Computed values

Within r2SCAN+rVV10//rev-vdW-DF2, the reaction Ru(EtCp)(dmpd)* → Ru(cyclo[C(CH2CH3)CCHCHCH])(dmpd)* + H* on Ru(10-15) precovered with 5.9 CO per nm² (1.69 nm² cell, dmpd: 2,4-dimethylpentadienyl) (remark: the same calculation in rev-vdW-DF2 missed its lab check on clean surfaces' barriers; the barrier may be too high, as the path starts above the reactants' lowest state; any barrier to entering the layer is left out) is found to have an apparent activation energy relative to the gas-phase reactant of -2.84 eV.